Computed values

compound	system	functional	remark	result
near-interface Si dangling bond with three Si back-bonds at SiO₂/Si(001)	0.7 Å into the Si from interface 2, total charge 0, reaction: Si-F + H2O → Si-OH + HF	r2SCAN	one path at one site in one model; not checked against measurements	initial state (IS) energy with the noninteracting neutral passivated defect and H₂O gas molecule as the reference -0.24 eV; E_TS − [E(neutral passivated site) + E(H₂O, gas)] 0.90 eV; final-state energy relative to the isolated neutral passivated site and gas-phase H₂O 0.02 eV
SiO₂ on Si₀.₇₅Ge₀.₂₅(110) strained to the silicon lattice	Si dangling bond (backed by three Si, a centre of the Pb family) near the interface, 0.9 Å into the Si0.75Ge0.25 from interface 1, total charge 0, reaction: Si-H + H2O → Si-OH + H2	HSE06	one path at one site in one model; not checked against measurements	initial state (IS) energy with the noninteracting neutral passivated defect and H₂O gas molecule as the reference 0.04 eV; E_TS − [E(neutral passivated site) + E(H₂O, gas)] 1.58 eV; final-state energy relative to the isolated neutral passivated site and gas-phase H₂O -0.27 eV
a Ga dangling bond (backed by three N) near the interface of SiO2 on the polar faces of Al0.25Ga0.75N	0.6 Å into the Al0.25Ga0.75N from interface 1, the metal face, (0001), of Al0.25Ga0.75N against SiO2, total charge 0, reaction: among the atoms of Ga-Cl + H2O, a step that breaks Al-Cl and forms Al-O	HSE06	one path at one site in one model; the reactants have a lower arrangement; not checked against measurements	initial state (IS) energy with the noninteracting neutral passivated defect and H₂O gas molecule as the reference 0.21 eV
near-interface Si dangling bond with three Si back-bonds at HfO₂/Si(001)	0.6 Å into the Si from interface 1, the upper (001) face of Si against HfO2, total charge 0, reaction: Si-H + H2O → Si-OH + H2	r2SCAN	one path at one site in one model; not checked against measurements	initial state (IS) energy with the noninteracting neutral passivated defect and H₂O gas molecule as the reference -0.18 eV; E_TS − [E(neutral passivated site) + E(H₂O, gas)] 1.57 eV; final-state energy relative to the isolated neutral passivated site and gas-phase H₂O -0.02 eV
Si_2O≡Si dangling bond near the Si(001)/Al₂O₃ interface	0.6 Å into the Si from interface 2, the lower (001) face of Si against Al2O3, total charge 0, reaction: Si-F + H2O → Si-OH + HF	r2SCAN	one path at one site in one model; an end point may not be fully relaxed; not checked against measurements	initial state (IS) energy with the noninteracting neutral passivated defect and H₂O gas molecule as the reference -1.00 eV; E_TS − [E(neutral passivated site) + E(H₂O, gas)] 0.96 eV